Simulation summary

## Cu (111), bare, reaction HfCp(NMe2)3 → C11H22HfN3* + H* (by C-H scission; HfCp(NMe2)3 = (cyclopentadienyl)tris(dimethylamido)hafnium) at a full inhibitor layer of thiophene (bound by thiophene → C4H3S* + ½ H2; 4.7 per nm²), 10 Pa gas pressure, 1.48 nm² cell
transition-state theory on optB88-vdW//r²SCAN+rVV10 results
remark: not checked against measurements; a product has no bond to the surface, and might desorb; with estimated vibrations
base-10 logarithm of the reverse rate coefficient in s⁻¹ at 250 °C: 5.8